According to rev-vdW-DF2 on r2SCAN+rVV10 geometries, the reaction Si-C + H2O → Si-OH + H-C of one molecule with one Si-C bond in amorphous SiOCN with 11% H (modelled as Si40O40N18C10H14) (at one 1.88 Å bond picked as typical, with the attacked Si bonded to 2 O, 1 N and 1 C, and the leaving C to 4 Si at angles of 105°, 111° and 122° to the bond) (remark: not checked against measurements; the glass is a bond-switching model) has a pre-reaction complex (PRC) formation energy from the free gas molecule and the empty glass host of -0.33 eV.